Calculated properties

Zr4CoZn3 in P4/mmm; r2SCAN; atomic volume 17.9 Å³ per atom
Na2Nb2SeS3 in P3m1; r2SCAN; atomic volume 18.5 Å³ per atom